{"compound": "CoO2", "space_group": "Cm", "method": "r²SCAN+U+rVV10", "average Co Bader charge [e]": 1.69, "average O Bader charge [e]": -0.84}
{"compound": "La4Sn2N", "space_group": "P21/m", "method": "DFT (r2SCAN)", "maximum ρλ over the transport axes [×10⁻¹⁶ Ω m²]": 241, "transport spin polarisation [%]": -4}
{"compound": "Ba2GaSbO6", "space_group": "Fm-3m", "method": "DFT (r2SCAN)", "elastic constant C11 [GPa]": 232, "elastic constant C12 [GPa]": 122, "elastic constant C44 [GPa]": 125}
{"compound": "Cs2ScInI6", "space_group": "Fm-3m", "method": "r²SCAN + spin-orbit coupling", "hole-band spin splitting [meV]": 0.00, "valence-band linear Rashba/Dresselhaus spin-splitting coefficient [eV Å]": 0.00, "conduction band spin-splitting energy [meV]": 0.00, "conduction-band spin-splitting coefficient α [eV Å]": 0.00}